formula, method, remark, thermochemical threshold energy at 0 K [eV]
Fe(CO)2⁻ formation by electron attachment to gas-phase FeI(CO)2 with loss of a neutral iodine atom, PBE0-D3(BJ)//ωB97X-D3(BJ), not checked against measurements; a ground state's spin is unsure, 2.06
gas-phase dissociative ionization e⁻ + Zr(OMe)4(OH2) → Zr(OMe)3(OH2) + OCH3⁺ (rearranged) + 2 e⁻, B2GP-PLYP-D3(BJ)//ωB97X-D3(BJ), not checked against measurements, 12.11